With RPBE ΔSCF on r2SCAN+rVV10 geometries, we obtain for an Ir atom (bonded to 9 C) of intact adsorbed (1,5-cyclooctadiene)(ethylcyclopentadienyl)iridium on Ir(111) with one fcc-bound O atom per four top-layer Ir atoms (2×2 periodicity) (0.98 nm⁻² coverage) (remark: its lab check passed, but had no case like this; less sure for a transition metal in a compound) a core-level Ir 4f7/2 binding energy (from the Fermi level, calibrated to one measured line) of 61.60 eV and a core-level Ir 4f7/2 binding-energy shift (relative to the substrate's own line) of 0.79 eV.